DFT results

Within optB86b-vdW, In4AlGaN6 (indium aluminum gallium nitride) [Cm] (remark: doubtful: the gap is so narrow that the bands may be inverted) is found to have a conduction-band effective mass of 0.06 m₀.

Within mBJ, ordered Mg0.4Zn0.6O [Cm] is found to have a conduction-band effective mass of 0.39 m₀.

Within DFT-PBEsol, Li4AlGa3C4 [P-43m] is found to have a conduction-band effective mass of 0.37 m₀.

ordered In0.25Ga0.75P0.75As0.25 [P1] was studied in revTPSS, where its conduction-band effective mass equals 0.08 m₀.

ZrO2 [P42/nmc] was studied in DFT-r2SCAN, where its conduction-band effective mass equals 0.83 m₀.

Within DFT-PBE, TiV2WO10 (titanium vanadium tungsten oxide) [Pmn2_1] (remark: doubtful) is found to have a conduction-band effective mass of 1.82 m₀.

HgCd4MgSe3S3 [Cm] was studied in DFT-r2SCAN, where its conduction-band effective mass equals 0.13 m₀.

Within PBE+D3(BJ), ordered Zn0.25Cd0.25Hg0.5I2 [I-42m] is found to have a conduction-band effective mass of 0.23 m₀.

Within DFT-r2SCAN, ordered Sc0.5Al0.5BN2 [Pm] is found to have a conduction-band effective mass of 0.87 m₀.

Zn3Be3S4Se2 [Cm] was studied in DFT-PBE, where its conduction-band effective mass equals 0.22 m₀.

Zn3CdTe3Se [R3m] was studied in optB88-vdW, where its conduction-band effective mass equals 0.07 m₀.

TiSnSrBaO6 [Pmm2] was studied in RPBE, where its conduction-band effective mass equals 0.55 m₀.